C4H4TlI3N2 (space group P-1); r2SCAN+D3(BJ); longest N–X distance (X = first-shell neighbor): 1.333 Å
C₂N₃Ta₂W₃ (space group Amm2), biaxially strained by -1.5% in the (010) plane; DFT (r2SCAN); longest N–X distance (X = first-shell neighbor): 2.210 Å; strain component in the direction normal to (010): 0.816 %